DFT results

optB88-vdW//r2SCAN+rVV10 run on amorphous HfO2 surface with an OH density of 6.7 nm⁻², reaction O-H* + HfCl4 → O-HfCl3* + HCl at a full inhibitor layer of ethanol (bound by EtOH + OH* → C2H5O* + H2O; 5.9 per nm²), less one molecule per cell,, 1.19 nm² of surface per supercell (remark: not checked against measurements; one patch of a glass that a learned potential made) finished: transition-state energy relative to the separated reactants = 0.34 eV, surface reaction barrier starting from the adsorbed state = 1.12 eV, inhibitor-induced shift in transition-state energy (inhibited minus uninhibited surface, each at its best site) = 1.83 eV, reaction energy from the separated reactants to the adsorbed products = 0.31 eV, reaction energy from the separated reactants to the separated products = 0.51 eV
r2SCAN+rVV10 run on clean W(110) surface, reaction HfCl4 → HfCl3* + Cl* at a full inhibitor layer of benzaldehyde (bound by benzaldehyde → C7H5O* + ½ H2; 2.0 per nm²), less one molecule per cell,, 1.48 nm² of surface per supercell (remark: not checked against measurements) finished: transition-state energy relative to the separated reactants = -2.90 eV, surface reaction barrier starting from the adsorbed state = 0.08 eV, inhibitor-induced shift in transition-state energy (inhibited minus uninhibited surface, each at its best site) = 0.12 eV, reaction energy from the separated reactants to the adsorbed products = -3.03 eV